We ran DFT-PBE on Mn$_{3}$Ni$_{9}$Ga$_{4}$ (P4/mmm, tetragonal) (+1.6% biaxial strain in the (001) plane, other dimensions held) and found that its mean nearest-neighbor separation is 2.540 Å, its shortest Ga–X distance (X in the first shell) is 2.538 Å and its maximum distance from Ga to its first-shell neighbors is 2.729 Å.
When Zn$_{2}$Sn$_{3}$O$_{8}$ (P6$_{3}$mc, hexagonal) (-3% biaxial strain in the (0001) plane, other dimensions held) is calculated with DFT-PBEsol, the mean nearest-neighbor separation is 1.988 Å, the shortest O–X distance (X in the first shell) is 1.947 Å and the maximum distance from O to its first-shell neighbors is 2.198 Å.
When K$_{2}$SiO$_{3}$ (C2/c, monoclinic) (on the lattice of K2CO3) is calculated with DFT-PBE, the mean nearest-neighbor separation is 1.917 Å and the average of the 3 shortest interatomic distances from the Si site is 1.564 Å.
We ran DFT-PBE on TaNb4 (Fmmm) (on the lattice of TaMo4) and found that its mean nearest-neighbor separation is 2.742 Å and its average of the 8 shortest interatomic distances from the Nb site is 2.759 Å.
When a two-dimensional (2D) nanosheet of BeSiCSe is calculated with DFT-PBE, the mean nearest-neighbor separation is 1.949 Å, the thickness excluding van der Waals radii is 3.273 Å, the lattice parameter a is 3.335 Å and the average of the 3 shortest interatomic distances from the Se site is 2.392 Å.
We ran DFT-PBEsol on a two-dimensional (2D) nanosheet of Sn$_{2}$Ge$_{2}$S$_{4}$TeSe$_{3}$ (-1.6% biaxial strain in its plane) and found that its mean nearest-neighbor separation is 2.514 Å, its thickness excluding van der Waals radii is 3.370 Å and its maximum distance from Ge to its first-shell neighbors is 2.732 Å.
We ran DFT-PBE on a 2D sheet of Bi1 Ge1 Sb1 Te4 (both in-plane lattice constants changed by +1.2%) and found that its mean nearest-neighbor separation is 3.006 Å, its thickness excluding van der Waals radii is 11.15 Å, its shortest Ge–X distance (X in the first shell) is 2.854 Å and its maximum distance from Ge to its first-shell neighbors is 2.870 Å.
When Hf$_{2}$Zr$_{3}$Se$_{10}$ (C2/m, monoclinic) (+1.5% uniaxial strain along [010], other dimensions held) is calculated with DFT-PBE, the mean nearest-neighbor separation is 2.689 Å, the shortest Hf–X distance (X in the first shell) is 2.661 Å and the maximum distance from Hf to its first-shell neighbors is 2.952 Å.
We ran PBE+D3(BJ) on ScB$_{5}$N$_{6}$ (Amm2, orthorhombic) (on the lattice of AlB5N6) and found that its mean nearest-neighbor separation is 1.466 Å and its average of the 3 shortest interatomic distances from the Sc site is 1.799 Å.
When BaAlBO$_{3}$F$_{2}$ (P$\bar{6}$2c, hexagonal) (-1.5% biaxial strain in the (0001) plane, other dimensions held) is calculated with DFT-PBEsol, the mean nearest-neighbor separation is 1.724 Å, the shortest O–X distance (X in the first shell) is 1.373 Å and the maximum distance from O to its first-shell neighbors is 1.373 Å.
We ran DFT-PBEsol on a two-dimensional (2D) nanosheet of HgZnBr$_{4}$ (on the lattice of CdZnBr4) and found that its mean nearest-neighbor separation is 2.636 Å, its thickness excluding van der Waals radii is 3.151 Å and its average of the 6 shortest interatomic distances from the Hg site is 2.786 Å.
We ran DFT-PBEsol on a two-dimensional (2D) nanosheet of NbMoSe$_{4}$ (-1.6% biaxial strain in its plane) and found that its mean nearest-neighbor separation is 2.531 Å, its thickness excluding van der Waals radii is 3.437 Å, its shortest Mo–X distance (X in the first shell) is 2.522 Å and its maximum distance from Mo to its first-shell neighbors is 2.532 Å.
When CdGeP$_{2}$ (R3m, rhombohedral) (on the lattice of PbGeP2) is calculated with PBE+D3(BJ), the mean nearest-neighbor separation is 2.364 Å and the average of the 3 shortest interatomic distances from the Cd site is 2.404 Å.
We ran DFT-PBEsol on a two-dimensional (2D) nanosheet of BiInSe$_{3}$ (+0.75% biaxial strain in its plane) and found that its mean nearest-neighbor separation is 2.786 Å, its thickness excluding van der Waals radii is 6.594 Å, its shortest Se–X distance (X in the first shell) is 2.670 Å and its maximum distance from Se to its first-shell neighbors is 3.049 Å.
We ran DFT-PBEsol on Ti$_{2}$CN (P4/mmm, tetragonal) (+1.6% uniaxial strain along [100], other dimensions held) and found that its mean nearest-neighbor separation is 2.124 Å, its shortest Ti–X distance (X in the first shell) is 2.124 Å and its maximum distance from Ti to its first-shell neighbors is 2.141 Å.
When a two-dimensional (2D) nanosheet of HfSe$_{2}$ (+1% biaxial strain in its plane) is calculated with DFT-PBEsol, the mean nearest-neighbor separation is 2.663 Å, the thickness excluding van der Waals radii is 3.107 Å, the shortest Se–X distance (X in the first shell) is 2.663 Å and the maximum distance from Se to its first-shell neighbors is 2.663 Å.
We ran rev-vdW-DF2 on VW$_{3}$S$_{7}$Se (P3m1, trigonal) (on the lattice of NbW3S7Se) and found that its mean nearest-neighbor separation is 2.421 Å and its average of the 6 shortest interatomic distances from the V site is 2.370 Å.
We ran DFT-PBE on KLaBiTaO$_{6}$ (P4mm, tetragonal) and found that its mean nearest-neighbor separation is 2.185 Å, its lattice parameter a is 4.034 Å and its average of the 6 shortest interatomic distances from the Bi site is 2.506 Å.
We ran DFT-PBEsol on a sheet of PtS2 (on the lattice of PtSe2) and found that its mean nearest-neighbor separation is 2.415 Å, its thickness excluding van der Waals radii is 2.254 Å and its average of the 3 shortest interatomic distances from the S site is 2.415 Å.
When ZrNiSi$_{4}$ (R$\bar{3}$m, rhombohedral) (on the lattice of TiNiSi4) is calculated with DFT-PBEsol, the mean nearest-neighbor separation is 2.306 Å and the average of the 8 shortest interatomic distances from the Zr site is 2.674 Å.
When Pb$_{2}$FeTaO$_{6}$ (P4/mmm, tetragonal) (on the lattice of Ba2FeTaO6) is calculated with DFT-PBE, the mean nearest-neighbor separation is 2.158 Å and the average of the 12 shortest interatomic distances from the Pb site is 2.912 Å.
We ran DFT-PBEsol on Ba$_{3}$HfSn$_{2}$O$_{9}$ (P4/mmm, tetragonal) (+1% uniaxial strain along [110], other dimensions held) and found that its mean nearest-neighbor separation is 2.238 Å, its shortest O–X distance (X in the first shell) is 2.055 Å and its maximum distance from O to its first-shell neighbors is 2.080 Å.
We ran DFT-PBEsol on a sheet of TiSTe (+1.5% uniaxial strain in its plane, at right angles to a shortest lattice vector, other dimensions held) and found that its mean nearest-neighbor separation is 2.519 Å, its thickness excluding van der Waals radii is 3.753 Å, its shortest Ti–X distance (X in the first shell) is 2.405 Å and its maximum distance from Ti to its first-shell neighbors is 2.417 Å.
We ran DFT-PBEsol on Ni$_{2}$GeSi (Pmn2$_{1}$, orthorhombic) (on the lattice of Pd2GeSi) and found that its mean nearest-neighbor separation is 2.411 Å and its average of the 10 shortest interatomic distances from the Ni site is 2.691 Å.
When MgPbBi$_{2}$ (P4/mmm, tetragonal) (+2.4% biaxial strain in the (001) plane, other dimensions held) is calculated with DFT-PBEsol, the mean nearest-neighbor separation is 3.298 Å, the shortest Pb–X distance (X in the first shell) is 3.470 Å and the maximum distance from Pb to its first-shell neighbors is 3.485 Å.
We ran DFT-PBEsol on La$_{3}$AlC (Pm$\bar{3}$m, cubic) (on the lattice of La3InC) and found that its mean nearest-neighbor separation is 2.797 Å and its average of the 12 shortest interatomic distances from the Al site is 3.652 Å.
When GaAl2As2Bi (P3m1) (on the lattice of GaAl2As2Sb) is calculated with DFT-r2SCAN, the mean nearest-neighbor separation is 2.479 Å and the average of the 4 shortest interatomic distances from the Bi site is 2.642 Å.
We ran DFT-PBE on In$_{2}$Ga$_{2}$Sb$_{3}$P (R3m, rhombohedral) (+4.5% uniaxial strain along [11-20], other dimensions held) and found that its mean nearest-neighbor separation is 2.652 Å, its shortest In–X distance (X in the first shell) is 2.687 Å and its maximum distance from In to its first-shell neighbors is 2.913 Å.
We ran DFT-PBE on hexagonal Gd$_{2}$O$_{3}$ (+2.4% uniaxial strain along [0001], other dimensions held) and found that its mean nearest-neighbor separation is 2.334 Å, its shortest Gd–X distance (X in the first shell) is 2.256 Å and its maximum distance from Gd to its first-shell neighbors is 2.646 Å.
When PdCoNi (I4mm, tetragonal) (on the lattice of FeCoNi) is calculated with DFT-PBEsol, the mean nearest-neighbor separation is 2.358 Å and the average of the 14 shortest interatomic distances from the Pd site is 2.598 Å.
We ran DFT-r2SCAN on HfSi$_{2}$N$_{4}$ (Imma, orthorhombic) (on the lattice of GeSi2N4) and found that its mean nearest-neighbor separation is 1.785 Å and its average of the 6 shortest interatomic distances from the Hf site is 2.040 Å.
When GaScN$_{2}$ (Cm, monoclinic) (on the lattice of GaAlN2) is calculated with DFT-PBE, the mean nearest-neighbor separation is 1.902 Å and the average of the 4 shortest interatomic distances from the Sc site is 1.983 Å.